{"compound": "YAgS₂", "space_group": "P2/m", "method": "r²SCAN", "remark": "doubtful", "CBM effective mass [m0]": 0.72}
{"compound": "ordered CuAlSe₁.₅S₀.₅", "space_group": "C2", "method": "r²SCAN", "CBM effective mass [m0]": 0.18}
{"compound": "Cs₂Rb₄OTe₂", "space_group": "C2/m", "method": "AK13", "CBM effective mass [m0]": 0.90}
{"compound": "LiLaNCl", "space_group": "R3m", "method": "HSE", "CBM effective mass [m0]": 0.43}
{"compound": "Mg₇Se₃Te₄", "space_group": "R3m", "method": "r²SCAN", "CBM effective mass [m0]": 0.24}
{"compound": "SrCuP", "space_group": "F4̄3m", "method": "AM05", "remark": "doubtful: the gap is so narrow that the bands may be inverted", "CBM effective mass [m0]": 0.06}
{"compound": "CoAsS₄", "space_group": "C2/m", "method": "r2SCAN+rVV10", "CBM effective mass [m0]": 2.12}
{"compound": "La₂ScIn₃Te₆", "space_group": "Cm", "method": "TM", "remark": "doubtful", "CBM effective mass [m0]": 0.56}
{"compound": "Sr₃La₂O₆", "space_group": "I4/mmm", "method": "r²SCAN", "CBM effective mass [m0]": 0.42}
{"compound": "InBN₂", "space_group": "P4̄m2", "method": "GGA-PBEsol", "CBM effective mass [m0]": 0.16}
{"compound": "Rb2K2Na4Se3S", "space_group": "I4mm", "method": "LMBJ", "CBM effective mass [m0]": 0.39}
{"compound": "Zn₃Zr₂TiN₆", "space_group": "C2/m", "method": "r2SCAN+SOC", "remark": "doubtful", "CBM effective mass [m0]": 0.91}
{"compound": "AgZnAsS₄", "space_group": "I4̄", "method": "GGA-PBEsol", "CBM effective mass [m0]": 0.24}
{"compound": "LuInOSe₂", "space_group": "P4/nmm", "method": "r²SCAN", "CBM effective mass [m0]": 0.17}
{"compound": "Rb₃Cl₂Br", "space_group": "P3̄m1", "method": "WC", "CBM effective mass [m0]": 0.41}
{"compound": "HfZrTiSeS5", "space_group": "Cm", "method": "rev-vdW-DF2", "remark": "doubtful", "CBM effective mass [m0]": 0.73}
{"compound": "Ra₂YPO₆", "space_group": "Fm3̄m", "method": "BEEF-vdW", "CBM effective mass [m0]": 0.38}
{"compound": "PdGeS₂Se", "space_group": "C2/m", "method": "rVV10", "CBM effective mass [m0]": 0.35}
{"compound": "Na₂LaO₆I", "space_group": "R3̄", "method": "r2SCAN+rVV10", "CBM effective mass [m0]": 0.81}
{"compound": "Mn2GeSe4", "space_group": "I-42m", "method": "TASK", "CBM effective mass [m0]": 0.70}
{"compound": "Al₄CS₂O₂", "space_group": "Cmc2₁", "method": "GGA-PBEsol", "CBM effective mass [m0]": 0.34}
{"compound": "Ga₃BP₄", "space_group": "R3m", "method": "HSE", "CBM effective mass [m0]": 0.25}
{"compound": "ordered Sc₀.₆₂₅In₀.₃₇₅N", "space_group": "R3̄m", "method": "HSE", "CBM effective mass [m0]": 0.59}
{"compound": "Sr₄SnTe₅", "space_group": "I4/mmm", "method": "GGA-PBEsol", "CBM effective mass [m0]": 0.15}